According to rev-vdW-DF2//r²SCAN+rVV10, the reaction [C4H9O3P]H* + Ru(EtCp)2 → [C4H9O3P]Ru(EtCp)* + EtCpH (Ru(EtCp)2 = bis(ethylcyclopentadienyl)ruthenium) at a full inhibitor layer of butylphosphonic acid (bound by BuPO3H2 + H* → PC4H10O3* + H2; 5.1 per nm²), less one molecule per cell, on Si(100)-(2×1), with one H on each dimer atom (1.18 nm² cell) (remark: not checked against measurements) has a reaction energy (from the separated reactants to the adsorbed products) of 1.91 eV and a reaction energy (from the separated reactants to the separated products) of 2.96 eV. According to rev-vdW-DF2//r²SCAN+rVV10, the reaction H* + H* → H2(g) (recombinative desorption) at two neighbouring atoms of a step's edge (Si-H and Ge-H) on H/Si(001)-(2×1) with unrebonded SB-type steps (surface cell area 4.73 nm²) (remark: not checked against measurements; a state with two lone dangling bonds may have a lower, spin-polarized form; its electronic state is in doubt) has a reaction energy (to the separated products) of 1.94 eV. According to r2SCAN, Cr on Al's site in alpha-Al2O3 in R-3c (in its lowest form at each charge) (remark: the supercell may bias an open shell's anisotropy; not checked against measurements) has a lowest principal value of the elastic dipole (positive if it expands the crystal) (charge +1, Fermi level at the valence band top) of 0.7 eV, a middle principal value of the elastic dipole (positive if it expands the crystal) (charge +1, Fermi level at the valence band top) of 0.7 eV and a highest principal value of the elastic dipole (positive if it expands the crystal) (charge +1, Fermi level at the valence band top) of 8.6 eV. At the LDA level, perovskite BaSnO3 ((110) film at -2% biaxial strain, space group Imma, pseudocubic axes a ≤ b, single domain at 0 K and fixed strain) (remark: not checked against measurements; functionals give different space groups) shows a permittivity between fields of ±1 MV/cm (normal to the film) of 18.5, a polarization induced by 1 MV/cm (normal to the film) of 1.55 μC/cm² and an energy density stored at 1 MV/cm (normal to the film) of 0.77 J/cm³. At the r2SCAN level, an O atom (bonded to 2 In and 1 Ga; 2.98 Å from the defect) at an O vacancy holding one H (charge +1; as H on metal; the missing O was bonded to 2 Ga and 1 Zn; nearest metals Ga at 1.8 Å, Ga at 2.1 Å, Zn at 2.7 Å, In at 3.6 Å and In at 3.9 Å) in low-density amorphous structure of InGaZnO4 at 5.24 grams per cubic centimetre (remark: not checked against measurements; a learned potential made the glass; without the cell's charged background, about 0.2 eV higher per unit of positive charge; with the core hole its sign may differ) shows an initial-state O 1s binding-energy shift (relative to its element's mean in the defect-free film) of 0.02 eV and an initial-state O 1s binding-energy shift (relative to the same atom without the defect) of -0.01 eV. According to optB88-vdW on rev-vdW-DF2 geometries, an ordered monolayer of the silanetriol C12H12O3Si (O-H* + R-Si(OH)3 → O-Si(OH)2R* + H2O, R = biphenyl-4-yl) on α-cristobalite SiO2(101) with 4.9 single silanols per nm² (2.45 molecules per nm², 1 per cell) (remark: not checked against measurements; the silanes aren't cross-linked) has a reaction energy per molecule (from the uncoated surface and the gas, negative if favourable) of -1.73 eV. At the r2SCAN level, an O vacancy in an Ru(0001)–a-SiO2–Ru(0001) sandwich containing 1.1 surplus O atoms per nm² (N = 10.5×10¹³ cm⁻², a-SiO2 site coordinated to 2 Si, 3.8 Å from the electrode's outermost plane at interface 2) (remark: one site in one model; not checked against measurements) shows a formation energy at the electrode's Fermi level (against O2 molecules) of 5.95 eV, a scavenging energy to move this site's O into the electrode (negative if favourable) (between the electrode's inner atoms) of 6.90 eV and an energy to move this site's O to the nearer interface (negative if favourable) of 2.93 eV. At the r²SCAN+rVV10 level, an antipolar Pbca HfO2 (100) slab in vacuum (6 cation layers) (10.0 × 5.2 × 5.0 Å cell setting, each surface with 1 × (2 N in place of 3 O) per 26 Å² cell) (remark: not checked against measurements) shows a change from the bulk in the spacing between cation layers 1 and 2 (counted from the surface, mean of both faces) of -0.7 %, a change from the bulk in the spacing between cation layers 2 and 3 (counted from the surface, mean of both faces) of -0.7 % and a change from the bulk in the spacing between cation layers 3 and 4 (counted from the surface, mean of both faces) of 0.4 %. According to r2SCAN, Ca/Zr co-doped rocksalt AlN with 16.7% Ca and 16.7% Zr on the cation sites (stress-free, Al32Ca8Zr8N48 SQS supercell, one configuration) (remark: not checked against measurements) has a lattice constant a of 4.372 Å. At the scalar-relativistic LDA level, an isolated Li⁰–Y⁰ atom pair (lowest-lying state found, central collision (b = 0), energy in the centre-of-mass frame) (remark: not checked against measurements) shows a distance of closest approach (at 1 eV) of 1.823 Å, a distance of closest approach (at 3 eV) of 1.568 Å, a distance of closest approach (at 10 eV) of 1.274 Å, a distance of closest approach (at 30 eV) of 1.011 Å, a distance of closest approach (at 100 eV) of 0.720 Å and a distance of closest approach (at 300 eV) of 0.4992 Å. At the RPBE//rev-vdW-DF2 level, the reaction 4 [Al(N(CH3)2)3]2(g) + Ta(CH3)3Cl2(g) → Al3Ta(s) + 3 Al(N(CH3)2)2(CH3)(g) + 2 Al(N(CH3)2)2Cl(g) + 7 HN(CH3)2(g) + 7 CH3NCH2(g) (remark: this method missed its lab check, putting depositions too far uphill) shows an electronic reaction energy of 9.18 eV, a reaction free energy with each gas at 1 bar (200 °C) of -3.68 eV, a reaction free energy with each gas at 1 bar (300 °C) of -6.17 eV and a reaction free energy with each gas at 1 bar (400 °C) of -8.63 eV. According to LAK + Landauer transport, oxygen at the Σ7 twist grain boundary on the (0001) plane of hcp ruthenium (interstitial solute, 0.75×10¹⁴ atoms/cm²) (remark: the same calculation in r2SCAN missed its lab check on pure metals' clean boundaries; the solute changed the boundary's structure; may not be converged) has a specific resistance added to the clean boundary's of -0.026 fΩ m², a specific resistance of 0.607 fΩ m², a mean electron reflection probability of 50.7 % and a Landauer conductance per area of 0.8352 ×10¹⁵ S/m². According to r²SCAN+rVV10//rev-vdW-DF2, the reaction HCOOH* + Cl* → HCOO* + HCl* on Mo(110) precovered with 5.3 Cl per nm² (1.12 nm² surface supercell) (remark: the same calculation in rev-vdW-DF2 missed its lab check on clean surfaces' barriers; an adsorbed state may be short-lived; the layer rearranges into a higher form than its reference, and a lower one may exist; only an estimate, as no saddle converged) has a reverse activation barrier from the separately adsorbed products of 0.27 eV. At the r²SCAN on HSE06 geometries level, a C vacancy defect paired with antisite Si on the C sublattice in 4H-SiC (4H polytype, charge -1, spin 1/2, on the quasi-cubic site of C and the quasi-cubic site of C, about C1 symmetry, nucleus: Si with 4 Si at 2.17 to 2.22 Å, part of the defect, 3.35 Å from the atom with the most spin) shows a net spin on the atom (in its Voronoi cell) of 0.004 electrons. At the HSE06 on r²SCAN+rVV10 geometries level, polar orthorhombic (Pca21) Hf0.5Zr0.5O2 with Ce on 6.25% of the cation sites ((111) film at +3% biaxial strain, one quasi-random Hf15Zr15Ce2O64 cell, lowest unconstrained path found for polarization reversal in 32 formula units) shows a calculated band gap (at the transition state) of 3.95 eV. According to PBEsol ΔSCF on r²SCAN+rVV10 geometries, a Cl atom (in Cl2Hf; bonded to Hf, and to Si of the surface) of reacted HfCl4 (split into Cl2Hf (on N and Si) and 2 × Cl (on Si)) on bare β-Si3N4 (10-10) surface (areal coverage of 0.76 per square nanometer) (remark: not checked against measurements; other products may be lower) has a core-level Cl 2p3/2 binding-energy shift (relative to Cl bonded to Hf in gaseous HfCl4) of 0.22 eV. At the ωB97M-V//ωB97X-D3(BJ) level, gaseous TiF3(NH3) (name: amminetrifluorotitanium) shows a change in the cation's energy on relaxing from the neutral's geometry of -0.73 eV. At the r2SCAN level, a Zn atom (bonded to 4 O; 2.40 Å from the defect) at interstitial H (charge -1; as a hydroxyl; nearest metals Zn at 2.4 Å, In at 2.5 Å, Zn at 2.7 Å, Zn at 2.7 Å and In at 2.9 Å) in amorphous In-Ga-Zn oxide (In:Ga:Zn = 2:1:2) (remark: such values missed their lab check; a learned potential made the glass; metals trap two of the electrons, and in HSE06 such forms are almost never as stable as charge +1; includes a lasting rearrangement of the glass; the sign means little, as η is near 1) shows a quadrupole coupling C_Q of ⁶⁷Zn of -16.1 MHz and a field-gradient asymmetry η of 0.95. According to ωB97M-V/SMD//B3LYP-D4 with no outer waters, the aqueous conversion of [In(NH3)(OH)(H2O)4]²⁺ (octahedral, singlet) to [In(NH3)(OH)(H2O)5]²⁺ (pentagonal bipyramidal, singlet) (any H2O consumed or released counted as liquid water) (remark: not checked against measurements) has a standard Gibbs energy change at 25 °C of 12.5 kJ/mol. At the transition-state theory on r²SCAN+rVV10 level, AlCl3 adsorbed on a full inhibitor layer of aniline (bound by aniline → C6H6N* + ½ H2; 2.0 per nm²), less one molecule per cell, on clean (110) facet of W (10 Pa gas pressure, 1.48 nm² cell) (remark: not checked against measurements; with estimated vibrations) shows a log10 of the equilibrium fractional coverage by the intact molecule, ignoring reactions (250 °C) of 0.0. At the rev-vdW-DF2 level, cyclo[C(CH2CH3)(SiCl2)CHCHCHCH] adsorbate on the Si-terminated (111) surface of CoSi2 shows a Si-Cl bond length within the adsorbate of 2.12 Å. According to scalar-relativistic ωB97M-V, an isolated Ti⁰–Cr⁰ atom pair (state: lowest found, energy reference: free atoms) (remark: not checked against measurements) has an interaction energy (1.1 Å apart) of 30.82 eV, an interaction energy (1.2 Å apart) of 17.17 eV, an interaction energy (1.3 Å apart) of 9.225 eV, an interaction energy (1.4 Å apart) of 4.593 eV, an interaction energy (1.5 Å apart) of 2.339 eV and an interaction energy (1.6 Å apart) of 1.098 eV. At the PBEsol level, sphalerite-type AlN with Mg and Si occupying 12.5% and 12.5% of the cation sublattice, respectively (stress-free, Al36Mg6Si6N48 SQS supercell, one configuration) (remark: not checked against measurements) shows an energy relative to the wurtzite phase of 6.6 meV per formula unit. At the r²SCAN+rVV10 level, an isolated AlN(110) slab of 10 cation planes built from the B1 (Fm-3m) phase (clean surface) (remark: not checked against measurements) shows an effective coordination number in cation layer 1 (counted from the surface, mean of both faces) of 3.9, an effective coordination number in cation layer 2 (counted from the surface, mean of both faces) of 5.75, an effective coordination number in cation layer 3 (counted from the surface, mean of both faces) of 6.0, an effective coordination number in cation layer 4 (counted from the surface, mean of both faces) of 6.0 and an effective coordination number in cation layer 5 (counted from the surface, mean of both faces) of 6.0. According to CCSD(T) with measured sublimation enthalpies, the reaction Rh(EtCp)(CO)2(g) → Rh(s) + 19/20 cyclo[C(CHCH3)CHCHCHCH](g) + 2 CO(g) + 7/20 CH4(g) has a reaction enthalpy at 298 K of 1.48 eV. According to r2SCAN, off-center substitutional O at the Ni site in Ni3Si in Pm-3m, #221 has a relaxation volume (216-site supercell) of 3.6 Å³, a distance from the defect atom to the nearest Si atom of 1.68 Å, a displacement of the O defect atom from the center of its site of 1.07 Å and a Bader charge of the O defect atom of -1.34 e. At the detailed balance with unit sticking on rev-vdW-DF2 level, Ti(CH3CH(CH3)O)4 adsorbed on Al-terminated γ-TiAl(110) (remark: this method missed its lab check on binding energies) shows a log10 of the desorption rate constant in s⁻¹ (200 °C) of -10.9, a log10 of the desorption rate constant in s⁻¹ (300 °C) of -5.0 and a log10 of the desorption rate constant in s⁻¹ (400 °C) of -0.8. According to ωB97X-D3(BJ), the gas-phase reaction Ru(C2H5)Cp(CO)2 + cyclo[NHSiH2NHSiH2] → Ru(NHSiH2NHSiH2CH2CH3)Cp(CO)2 (second reactant: a molecular model of a silazane ring of two Si; surface modeled: silicon nitride) (remark: a structure keeps a stray imaginary mode) has a reaction entropy at 298 K and 1 bar of -160.4 J/(mol K) and a zero-point contribution to the reaction enthalpy of 2.8 kJ/mol. At the transition-state theory on r²SCAN+rVV10 level, the reaction O-H* + Hf(MeCp)2Me2 → O-Hf(MeCp)2Me* + CH4 (Hf(MeCp)2Me2 = dimethylbis(methylcyclopentadienyl)hafnium) on hydroxylated monoclinic ZrO2(-111) with 4.5 bridging OH nm⁻² (10 Pa gas pressure, 1.33 nm² cell) (remark: this method missed its lab check on sticking probabilities; a lower path may exist) shows a Arrhenius activation energy of the reaction from the adsorbed state (250 °C) of 0.40 eV, a log10 of the prefactor of the reaction from the adsorbed state in s⁻¹ (250 °C) of 11.6, a log10 of the rate constant of the reaction from the adsorbed state in s⁻¹ (250 °C) of 7.7, a log10 of the reverse rate constant in s⁻¹ (250 °C) of -8.7 and a log10 of the reaction probability per collision (250 °C) of -0.5. According to r²SCAN ΔSCF, a Zn atom (with a share of the trapped electrons; neighbours O at 1.98, 1.99 and 2.06 Å; nearest metal Zn at 2.51 Å; 1.91 Å from the defect) at an O vacancy (charge 0; the missing O was bonded to 4 Zn; nearest metals Zn at 1.5 Å, Zn at 1.9 Å, Zn at 2.2 Å, Zn at 2.3 Å and Zn at 3.3 Å) in amorphous indium-zinc oxide (1:3 In:Zn) (remark: not checked against measurements; a learned potential made the glass; includes a lasting rearrangement of the glass) has a core-level Zn 2p binding-energy shift (relative to its element's mean in the defect-free film) of -0.09 eV. At the LAK on r²SCAN geometries level, an H on metal at an O vacancy holding two H (charge 0) in amorphous Ga2O3 (a-Ga2O3) (remark: such values missed their lab check, which had only other elements; a learned potential made the glass) shows a size of the quadrupole coupling C_Q of ²H (mean over 8 sites) of 0.081 MHz, a size of the quadrupole coupling C_Q of ²H (lowest of 8 sites) of 0.052 MHz, a size of the quadrupole coupling C_Q of ²H (highest of 8 sites) of 0.109 MHz and a scatter (1σ) of the size of the quadrupole coupling C_Q of ²H (over 8 sites) of 0.019 MHz. At the r2SCAN level, F on O's site in cubic Sc2O3 in Ia-3 (remark: this charge state isn't settled) shows a distance from the F atom to its nearest neighbour, Sc (charge 0) of 2.18 Å, a displacement of the F atom from the lattice site (charge 0) of 0.05 Å, a distance from the F atom to its nearest neighbour, Sc (charge -1) of 2.10 Å and a displacement of the F atom from the lattice site (charge -1) of 0.27 Å.